Simulation summary

## Mn3FePd6 in Cm
DFT (r2SCAN) results
shear modulus: 63 GPa
Young's modulus: 166 GPa

## LiFeAl4O8 in F-43m
r2SCAN+U results
shear modulus: 102 GPa
Young's modulus: 260 GPa

## Ba2ScGaO5 in Imma
DFT (r2SCAN) results
shear modulus: 63 GPa
Young's modulus: 159 GPa

## LiTi4N4 in I4/m
DFT (PBEsol) results
shear modulus: 133 GPa
Young's modulus: 323 GPa

## MgHg4Se5 in I-4m2
r2SCAN+rVV10 results
shear modulus: 13 GPa
Young's modulus: 36 GPa

## Sr2PtAs2 in Cmc21
r2SCAN+rVV10 results
shear modulus: 28 GPa
Young's modulus: 74 GPa

## CuCo2AuO4 in R-3m
r2SCAN+U results
shear modulus: 77 GPa
Young's modulus: 206 GPa

## MgGaSbSe in Pmm2
r2SCAN+rVV10 results
shear modulus: 23 GPa
Young's modulus: 61 GPa

## Re4Os4Ge13 in C2/c
DFT (r2SCAN) results
shear modulus: 103 GPa
Young's modulus: 265 GPa

## BPH2 in P3m1
r2SCAN+rVV10 results
shear modulus: 33 GPa
Young's modulus: 79 GPa

## YMg2 in Fd-3m
DFT (r2SCAN) results
shear modulus: 24 GPa
Young's modulus: 62 GPa

## Sr2LaY2Se4I2 in P-3m1
r2SCAN+rVV10 results
shear modulus: 17 GPa
Young's modulus: 44 GPa

## PdGe2O6 in P-31m
DFT (r2SCAN) results
shear modulus: 133 GPa
Young's modulus: 334 GPa

## Cd4Se3S in P63mc
DFT (r2SCAN) results
shear modulus: 15 GPa
Young's modulus: 42 GPa

## Li2PbNiO4 in P4122
r2SCAN+U results
shear modulus: 58 GPa
Young's modulus: 148 GPa

## GeSiN2 in Pna21
DFT (r2SCAN) results
shear modulus: 81 GPa
Young's modulus: 206 GPa

## NaSc4B4O2N in P-3m1
DFT (r2SCAN) results
shear modulus: 132 GPa
Young's modulus: 311 GPa

## CdSiAs2 in P-42c
r2SCAN+rVV10 results
shear modulus: 32 GPa
Young's modulus: 84 GPa

## Sr3(AsO4)2 in R-3m
DFT (r2SCAN) results
shear modulus: 44 GPa
Young's modulus: 115 GPa

## YGe3 in Cmcm
DFT-LDA results
shear modulus: 61 GPa
Young's modulus: 148 GPa

## Ti3O2N2 in Cmmm
DFT (r2SCAN) results
shear modulus: 148 GPa
Young's modulus: 360 GPa

## NaScS2 in R-3m
DFT (r2SCAN) results
shear modulus: 39 GPa
Young's modulus: 95 GPa

## Pt3Zn2Te in I4/mmm
r2SCAN+rVV10 results
shear modulus: 52 GPa
Young's modulus: 131 GPa

## WSi2 in Cccm
DFT (r2SCAN) results
shear modulus: 196 GPa
Young's modulus: 461 GPa
experiment: WSi2 (I4/mmm): shear modulus = 204 GPa, Young's modulus = 468 GPa